First-principles data

Task: estimate the PBEsol result for the (010) surface of Sc4BBrCl4 [C2/m] (7.1 Å film).
Answer: density of states within about 0.2 eV of the Fermi level 0.610 states/eV per atom

Q: What does r2SCAN give for the (110) surface of NbCoCuIn [F-43m] (10.8 Å film)?
A: The mean distance to the nearest neighbour is 2.553 Å, the distance between the film's outermost nuclei is 9.091 Å and the shortest distance between two atoms is 2.443 Å.

Task: estimate the PBEsol result for Ca₂YZn₃ (110) [P4/mmm] (5.0 Å film).
Answer: density of states within about 0.2 eV of the Fermi level 0.832 states/eV per atom

Task: estimate the HSE06+D3 result for an atomically thin sheet of In₄S₂Se₃Te [Pm] (1 layer).
Answer: calculated smallest direct gap 1.361 eV

Q: What does PBEsol give for a neutral vacancy on the oxygen sublattice (V(O)) in Sr₂TiCrO₆ [Fm-3m] (40-atom cell, from the pure elements)?
A: The formation energy is 3.68 eV.

Q: What does HISS give for Nb₂Rh₃Zn (110) [P4/mmm] (4.1 Å film) (remark: doubtful)?
A: The density of states within about 0.2 eV of the Fermi level is 0.423 states/eV per atom.

Q: What does BEEF-vdW give for a substitutional nitrogen impurity at the carbon site (N(C)) (next to 6 Hf) in Hf₂Ta₄C₅ [C2/m] (1 in 15)?
A: The density of states within about 0.4 eV of the Fermi level is 0.311 states/eV per atom.

Task: estimate the PBEsol result for a substitutional strontium impurity at the barium site (Sr(Ba)) (6-fold site) in Ba₄RhO₆ [I4/mmm] (1 in 12).
Answer: density of states within about 0.4 eV of the Fermi level 0.351 states/eV per atom

Q: What does r2SCAN give for BeAg₂SnTe₄ [I-42m]?
A: The formation energy is -0.21 eV per atom.

Q: What does r2SCAN give for a neutral vacancy on the tantalum sublattice (V(Ta)) in TaIrO₄ [C2/m] (48-atom cell, from the pure elements) (remark: doubtful)?
A: The formation energy is 10.16 eV.

Q: What does PBEsol give for HfPdSi [P-62m]?
A: The calculated band gap is 0.00 eV.

Task: estimate the HSE06 result for Ni₂CuAl₄ (11-20) [R-3m] (8.1 Å film).
Answer: density of states within about 0.2 eV of the Fermi level 0.377 states/eV per atom

Task: estimate the r2SCAN result for WRhPt (110) [I4mm] (3.9 Å film).
Answer: surface energy 2.69 J/m²

Q: What does MACE-MPA-0 (machine-learned potential) give for a neutral La vacancy in La2Rh3Co2B4 [Fmmm] (33-atom cell, from the pure elements)?
A: The formation energy is 2.93 eV.

Task: estimate the HSE06 result for a neutral oxygen interstitial defect (Oᵢ) in Ta₃WC₃ [R3m] (28-atom cell).
Answer: density of states within about 0.4 eV of the Fermi level 0.286 states/eV per atom

Task: estimate the r2SCAN result for Ti₂MoNi (110) [P4/mmm] (6.6 Å film).
Answer: work function 4.35 eV